{"formula": "Al5B2P2As5", "sg": "R3m", "case": "silicon substituting for aluminum (site 2 of 5), substituted fraction x = 1/15", "xc": "r²SCAN", "a-axis length [Å]": 3.796, "unit cell dimension c [Å]": 65.61, "mean dopant–neighbour distance over the 4 closest atoms [Å]": 2.343, "lattice volume change on a per-atom basis [%]": -0.601}
{"formula": "Pb2CdSn2S5", "sg": "C2/m", "xc": "HSE06", "a-axis length [Å]": 7.124, "lattice parameter b [Å]": 4.113, "unit cell dimension c [Å]": 16.88}
{"formula": "BaBi3", "sg": "Pm-3m", "case": "silicon substituting for bismuth, substituted fraction x = 1/24", "xc": "r²SCAN", "a-axis length [Å]": 5.124}
{"formula": "HgGe2S2", "sg": "R-3m", "xc": "r²SCAN", "a-axis length [Å]": 3.600, "unit cell dimension c [Å]": 32.32, "D_calc [g/cm³]": 5.630, "⟨dNN⟩ [Å]": 2.656, "min. internuclear distance [Å]": 2.420}
{"formula": "TaMn3Ni12", "sg": "P4/mmm", "xc": "PBEsol", "a-axis length [Å]": 3.547, "unit cell dimension c [Å]": 14.10}
{"formula": "barium zirconate", "sg": "I4/mcm", "xc": "r²SCAN", "a-axis length [Å]": 5.945, "unit cell dimension c [Å]": 8.413}
{"formula": "Pd3AuP8", "sg": "R-3", "case": "S substituting for P (next to 1 P and 3 Pd), 6.25% S", "xc": "r²SCAN", "a-axis length [Å]": 8.247, "unit cell dimension c [Å]": 10.00, "mean dopant–neighbour distance over the 4 closest atoms [Å]": 2.412, "lattice volume change on a per-atom basis [%]": 0.755}
{"formula": "tellurium", "sg": "P3121", "case": "substitutional calcium dopant, 3.7% Ca-doped", "xc": "r²SCAN", "remark": "doubtful: the k-mesh, or the interpolation on it, may be too coarse", "a-axis length [Å]": 4.608, "unit cell dimension c [Å]": 5.248, "mean dopant–neighbour distance over the 2 closest atoms [Å]": 3.173, "lattice volume change on a per-atom basis [%]": -10.72}
{"formula": "Zr3PdNiCuAl3", "sg": "P-6", "xc": "r²SCAN", "a-axis length [Å]": 6.657, "unit cell dimension c [Å]": 3.909}
{"formula": "CoAl7", "sg": "P2/m", "case": "Ge substituting for Al (site 2 of 5), 7.14% Ge", "xc": "r²SCAN", "a-axis length [Å]": 4.654, "lattice parameter b [Å]": 2.817, "unit cell dimension c [Å]": 9.114, "mean dopant–neighbour distance over the 12 closest atoms [Å]": 2.835, "lattice volume change on a per-atom basis [%]": 0.389}
{"formula": "cubic rhenium trioxide", "sg": "Pm-3m", "case": "phosphorus substituting for oxygen, substituted fraction x = 1/24", "xc": "r²SCAN", "a-axis length [Å]": 3.726, "mean dopant–neighbour distance over the 2 closest atoms [Å]": 2.087, "lattice volume change on a per-atom basis [%]": -1.635}
{"formula": "Ga6As5Sb", "sg": "P3m1", "case": "Te substituting for Sb, 1 in 4", "xc": "r²SCAN", "a-axis length [Å]": 4.067, "unit cell dimension c [Å]": 20.05, "mean dopant–neighbour distance over the 4 closest atoms [Å]": 2.697, "lattice volume change on a per-atom basis [%]": 0.799}
{"formula": "ScPt2Sn", "sg": "P63/mmc", "case": "gallium substituting for tin, substituted fraction x = 1/8", "xc": "r²SCAN", "a-axis length [Å]": 4.425, "unit cell dimension c [Å]": 8.713, "mean dopant–neighbour distance over the 6 closest atoms [Å]": 2.597, "lattice volume change on a per-atom basis [%]": -1.002}
{"formula": "ZrVS4", "sg": "Pc", "case": "bromine substituting for sulfur (site 3 of 4), substituted fraction x = 1/16", "xc": "PBEsol", "a-axis length [Å]": 5.962, "lattice parameter b [Å]": 6.073, "unit cell dimension c [Å]": 6.272, "mean dopant–neighbour distance over the 4 closest atoms [Å]": 2.709, "lattice volume change on a per-atom basis [%]": 2.260}
{"formula": "pentaniobium trisilicide", "sg": "Fmmm", "case": "titanium substituting for silicon (10-fold site), substituted fraction x = 1/12", "xc": "r²SCAN", "a-axis length [Å]": 9.355, "lattice parameter b [Å]": 9.357, "unit cell dimension c [Å]": 11.93, "mean dopant–neighbour distance over the 10 closest atoms [Å]": 2.830, "lattice volume change on a per-atom basis [%]": 1.331}
{"formula": "rhombohedral perovskite lanthanum aluminate", "case": "titanium substituting for lanthanum, substituted fraction x = 1/8", "xc": "r²SCAN", "a-axis length [Å]": 5.349, "unit cell dimension c [Å]": 13.12, "mean dopant–neighbour distance over the 12 closest atoms [Å]": 2.597, "lattice volume change on a per-atom basis [%]": -0.655}
{"formula": "Hf5Mn4Fe", "sg": "P4/mmm", "xc": "r²SCAN", "a-axis length [Å]": 3.207, "unit cell dimension c [Å]": 16.88, "D_calc [g/cm³]": 11.17, "⟨dNN⟩ [Å]": 2.813, "min. internuclear distance [Å]": 2.742}
{"formula": "SnInO4", "sg": "I-4m2", "case": "lead substituting for tin, substituted fraction x = 1/5", "xc": "r²SCAN", "a-axis length [Å]": 4.089, "unit cell dimension c [Å]": 10.50, "mean dopant–neighbour distance over the 6 closest atoms [Å]": 2.152, "lattice volume change on a per-atom basis [%]": 1.603}
{"formula": "NbPt12Zn3", "sg": "P4/mmm", "xc": "r²SCAN", "a-axis length [Å]": 3.921, "unit cell dimension c [Å]": 15.60}
{"formula": "Rb3PtO4", "sg": "I4/mmm", "xc": "r²SCAN", "a-axis length [Å]": 6.555, "unit cell dimension c [Å]": 7.304}
{"formula": "Ti4GeN3", "sg": "P63/mmc", "case": "carbon substituting for nitrogen (site 1 of 2), 5.56% C-doped", "xc": "r²SCAN", "a-axis length [Å]": 3.009, "unit cell dimension c [Å]": 22.70, "mean dopant–neighbour distance over the 6 closest atoms [Å]": 2.121, "lattice volume change on a per-atom basis [%]": 0.250}
{"formula": "Hf4S3Se5", "sg": "Pm", "xc": "r²SCAN+D3(BJ)", "a-axis length [Å]": 6.399, "lattice parameter b [Å]": 3.699, "unit cell dimension c [Å]": 12.18}
{"formula": "rhombohedral perovskite BiAlO3", "case": "selenium substituting for aluminum, substituted fraction x = 1/8", "xc": "r²SCAN", "a-axis length [Å]": 5.425, "unit cell dimension c [Å]": 13.62, "mean dopant–neighbour distance over the 6 closest atoms [Å]": 2.055, "lattice volume change on a per-atom basis [%]": 4.408}
{"formula": "La2AuGa7", "sg": "P-4m2", "case": "Ag substituting for Au, 1 in 4", "xc": "r²SCAN", "a-axis length [Å]": 4.410, "unit cell dimension c [Å]": 10.47, "mean dopant–neighbour distance over the 4 closest atoms [Å]": 2.616, "lattice volume change on a per-atom basis [%]": 0.051}
{"formula": "Rb2AcLaS4", "sg": "P2/m", "case": "P substituting for S (next to 2 Ac, 1 La and 3 Rb), 1 in 16", "xc": "r²SCAN", "a-axis length [Å]": 7.632, "lattice parameter b [Å]": 4.375, "unit cell dimension c [Å]": 8.115, "mean dopant–neighbour distance over the 6 closest atoms [Å]": 3.236, "lattice volume change on a per-atom basis [%]": 0.592}
{"formula": "VMn2Zn", "sg": "P4/mmm", "xc": "PBEsol", "remark": "doubtful", "a-axis length [Å]": 2.913, "unit cell dimension c [Å]": 5.664, "D_calc [g/cm³]": 7.817, "⟨dNN⟩ [Å]": 2.479, "min. internuclear distance [Å]": 2.458}
{"formula": "Hf2ZnN", "case": "thin film exposing the (11-20) face, ≈10-Å-thick layer, indices in the ordered crystal's lattice basis", "xc": "PBEsol", "a-axis length [Å]": 5.536, "lattice parameter b [Å]": 7.082, "⟨dNN⟩ [Å]": 2.311, "geometric thickness (center to center of the outermost atoms) [Å]": 7.897}
{"formula": "ZnWO4", "sg": "P2/c", "case": "Mo substituting for Zn, 1 in 4", "xc": "r²SCAN", "a-axis length [Å]": 4.682, "lattice parameter b [Å]": 5.708, "unit cell dimension c [Å]": 4.985, "mean dopant–neighbour distance over the 6 closest atoms [Å]": 2.088, "lattice volume change on a per-atom basis [%]": 1.327}
{"formula": "barium manganese tungstate", "sg": "I4/mmm", "case": "molybdenum substituting for tungsten, substituted fraction x = 1/4", "xc": "PBEsol", "remark": "not the ground state", "a-axis length [Å]": 5.758, "unit cell dimension c [Å]": 8.014, "mean dopant–neighbour distance over the 6 closest atoms [Å]": 1.946, "lattice volume change on a per-atom basis [%]": -1.591}
{"formula": "KHgC2N2I", "sg": "Cmcm", "case": "In substituting for Hg, 1 in 6", "xc": "r²SCAN", "a-axis length [Å]": 4.457, "lattice parameter b [Å]": 16.56, "unit cell dimension c [Å]": 9.452, "mean dopant–neighbour distance over the 2 closest atoms [Å]": 2.440, "lattice volume change on a per-atom basis [%]": -0.054}
{"formula": "hexagonal magnesium diboride", "case": "gallium substituting for boron, substituted fraction x = 1/48", "xc": "r²SCAN", "a-axis length [Å]": 3.092, "unit cell dimension c [Å]": 3.527, "mean dopant–neighbour distance over the 3 closest atoms [Å]": 2.009, "lattice volume change on a per-atom basis [%]": 2.078}
{"formula": "In2GaP2As", "sg": "I-4m2", "case": "Mg substituting for Ga, 1 in 5", "xc": "r²SCAN", "a-axis length [Å]": 4.133, "unit cell dimension c [Å]": 17.52, "mean dopant–neighbour distance over the 4 closest atoms [Å]": 2.557, "lattice volume change on a per-atom basis [%]": 1.087}